r²SCAN+rVV10 run on 2×1-reconstructed clean Si(001) surface at +3.0% biaxial in-plane strain, reaction GeH4(g) → GeH3* + H* (dissociative adsorption) at the two atoms of one dimer (bare Si and bare Si), 2.51 nm² slab cell finished: zero-point vibrational contribution to the activation energy out of the adsorbed precursor state = -0.02 eV, difference in zero-point energy between the transition state and the separated reactants = 0.00 eV, ZPE shift of the initial-state adsorption energy (before reaction) = 0.03 eV, ZPE contribution to the overall reaction energy, from the separated reactants to the product = 0.05 eV
DFT-PBEsol run on a single Ir adatom at an A step (with a square microfacet), with Ni in every second site of its edge, of Ir(111) (remark: the same calculation in r2SCAN+rVV10 missed its lab check on metal adatoms; the added element's arrangement is assumed; one such structure, met by chance) finished: adsorption energy from the free atom, once it has entered or rearranged the surface = -8.352 eV
DFT-r2SCAN run on YSi (yttrium silicide) in Cmcm, V_Y–V_Si complex (remark: not checked against measurements; a lower path may exist; uses lower magnetic states in which it wasn't relaxed) finished: pressure derivative of the migration enthalpy, ∂H_m/∂p, for hops along c = -3.2 Å³, effective attempt frequency from the Vineyard formula, c direction = 34 THz, modulus of the saddle-point imaginary phonon frequency for c-axis migration = 1.6 THz
detailed balance with unit sticking on r²SCAN+rVV10//rev-vdW-DF2 run on SiH3N(CH3)2* on Si-terminated HfSi(210) (cell axes b < c < a) (remark: the same calculation in rev-vdW-DF2 missed its lab check on binding energies) finished: log10 of the desorption rate constant in s⁻¹ at 200 °C = -0.9, log10 of the desorption rate constant in s⁻¹ at 300 °C = 2.5, log10 of the desorption rate constant in s⁻¹ at 400 °C = 4.8